DFT results

Crystal & Case & Theory & Harm. freq. (mode 1/6, ascending) [cm⁻¹] & Harm. freq. (mode 2/6, ascending) [cm⁻¹] & Harm. freq. (mode 3/6, ascending) [cm⁻¹] & Harm. freq. (mode 4/6, ascending) [cm⁻¹] & Harm. freq. (mode 5/6, ascending) [cm⁻¹] & Harm. freq. (mode 6/6, ascending) [cm⁻¹] \\
\hline
gaseous Te(NH2)⁻ & singlet, anion of: amidotellurium & ωB97X-D3(BJ) & 518 & 819 & 926 & 1581 & 3500 & 3583 \\